With r²SCAN, we obtain for a (110)-oriented surface of Ti2Mo2Rh (I4/mmm) (6.6 Å film) an electron work function of 4.46 eV.
Calculations on AgAlSiTe3Se (P1) with r²SCAN yield an atomic volume of 29.6 Å³ per atom.
Calculations on the Cu_Sn defect in SnHg3Se4 (I-42m) (1 in 4) with HSE06 yield a calculated HOMO-LUMO gap of 0.000 eV.
With HSE06, we obtain for a (100)-oriented surface of Ti2Ni (I4/mcm) (11.9 Å film) (remark: doubtful: it includes the strain energy of another functional's geometry) a surface formation energy of 2.19 J m⁻².
Calculations on B substituting for Al in rhombohedral LaAlO3 (R-3c) (1 in 8) with PBEsol yield a substitutional energy of 3.89 eV.
With HISS, we obtain for HfTaCrN3 (C2/m) a calculated VBM–CBM gap of 0.00 eV.
Calculations on a (010)-oriented surface of Sb4Se3Te3 (Immm) (6.0 Å film) with HISS yield an electron work function of 4.05 eV.
Calculations on CeSI (Pbca) with PBEsol+SOC yield a largest on-site spin moment of 0.870 Bohr magnetons and a magnitude of the largest atomic orbital magnetic moment of 0.961 Bohr magnetons.
Calculations on the Sn_Si[0] defect (next to 2 C and 2 Ge) in SnSi7C2Ge6 (Imm2) (32-atom cell, from the pure elements) with AM05 (remark: doubtful: it includes the strain energy of another functional's geometry) yield a formation enthalpy of -0.57 eV.
With PBEsol, we obtain for a (001)-oriented surface of HfFe4Ge6 (I-42m) (8.6 Å film) a surface formation energy of 2.10 J m⁻².
Calculations on Pt5Ag3 (Cmmm) with HSE06 yield a ΔEf of 0.01 eV per atom.
With r²SCAN, we obtain for the In_Ge defect (next to 2 Ge, 3 Si, 3 Ti and 2 Zr) in ZrTi3Ge3Si5 (P2) (1 in 9) a density of states within about 0.4 eV of the Fermi energy of 0.378 states/eV per atom.
With r²SCAN, we obtain for the Ca_Ti defect in B11 TiAu (1 in 16) a substitutional energy of 1.61 eV.
Calculations on a (010)-oriented surface of Sc3AsTe3 (P2_1/m) (7.9 Å film) with MS-PBEl yield an EA of 4.27 eV.
With LDA, we obtain for Y2ZrInC (P4/mmm) a density of states within about 0.4 eV of the Fermi energy of 0.471 states/eV per atom.
Calculations on a (110)-oriented surface of FePt2 (I4/mmm) (9.6 Å film) with PBEsol yield a density of states within about 0.2 eV of the Fermi energy of 0.869 states/eV per atom, a spin polarisation near the Fermi level of -31.29 % and a largest on-site spin moment of 3.189 Bohr magnetons.
With rMS-RPBEl, we obtain for a (110)-oriented surface of LaNiBi (F-43m) (4.7 Å film) (remark: doubtful: it includes the strain energy of another functional's geometry) a surface formation energy of 0.77 J m⁻².
Calculations on an atomically thin sheet of In4SeS3 with PBEsol (remark: doubtful: the cell and its end members may not have kept one structure) yield an alloy formation energy referenced to the corresponding InSe and InS sheets of 2.389 meV atom⁻¹.
With PBEsol, we obtain for ZrTi3Fe4H4 (Fmm2) an atomic volume of 9.6 Å³ per atom.
With HSE06, we obtain for a (11-20)-oriented surface of NaLuPo2 (R-3m) (4.4 Å film) a calculated minimum direct band gap of 2.400 eV.
Calculations on the V_Sb[0] defect in Ti2TaSb (P4_2/mmc) (32-atom cell, from the pure elements) with rev-vdW-DF2 (remark: doubtful: it includes the strain energy of another functional's geometry) yield a formation enthalpy of 4.33 eV.
With PBEsol, we obtain for Cu7GaSi2 (I4/mmm) an atomic volume of 13.0 Å³ per atom.
Calculations on the In_Ir defect in Ca5Ir3O12 (P-62m) (1 in 6) with r2SCAN+rVV10 yield a substitutional energy of -1.03 eV.
With EAM (force field), we obtain for Pd4NiPt (P1) an atomic volume of 14.2 Å³ per atom.
Calculations on a (10-11)-oriented surface of Co2CuSn4 (R-3m) (3.5 Å film) with r2SCAN+rVV10 yield an electron work function of 4.38 eV.
Calculations on an atomically thin sheet of InGaTe2 with HISS yield a calculated widest band gap in the vicinity of the Fermi level of 2.305 eV and a calculated HOMO-LUMO gap of 2.305 eV.
With r²SCAN, we obtain for a neutral Ge vacancy (next to 3 Ge and 1 Sn) in Sn2Ge3 (Cm) (30-atom cell, Sn-rich) (remark: doubtful: it includes the strain energy of another functional's geometry) a formation enthalpy of 1.29 eV.
With r²SCAN, we obtain for BaTeSe2 (C2/c) a me* of 0.32 m₀.
With LDA, we obtain for Ru substituting for Al in 2H-CuAlO2 (P63/mmc) (25% Ru) (remark: doubtful) a cell spin magnetic moment of 0.000 Bohr magnetons and a largest on-site spin moment of 0.000 Bohr magnetons.
With HSE06, we obtain for CsRb3Au4O4 (Imm2) a GH of 11.05 GPa, an aggregate Young's modulus Y (VRH) of 29.11 GPa, a ΔE_mix vs. I4/mmm RbAuO and I4/mmm CsAuO of 4.820 meV atom⁻¹, a Poisson's ratio νH in the Hill approximation of 0.317, a polycrystalline longitudinal sound velocity of 2.472 km/s and a polycrystalline transverse sound velocity of 1.281 km/s.
With HISS, we obtain for Ge8Sn4SeSTe10 (Cm) (remark: doubtful: it includes the strain energy of another functional's geometry) a ΔE_mix vs. P3m1 Ge4Sn2SeTe5 and P3m1 Ge4Sn2STe5 of -0.362 meV atom⁻¹.
Calculations on a (110)-oriented surface of PtAg5 (P4/mmm) (6.0 Å film) with rev-vdW-DF2 (remark: doubtful: it includes the strain energy of another functional's geometry) yield a surface formation energy of 1.29 J m⁻².